Calculated properties

RPBE on rescaled r2SCAN geometries run on PtSi (space group Pnma, orthorhombic), cleavage along the (100) plane, MnP structure, setting with c > a > b, interlayer spacing 0.81 Å at the cut, Si termination on both surfaces (remark: not checked against measurements; in r2SCAN the structure is unstable, or nearly so, even before it's strained; another cut of this plane is weaker) finished: ideal cleavage strength (rigid separation, estimated at the opening where the r2SCAN stress peaks) = 23.6 GPa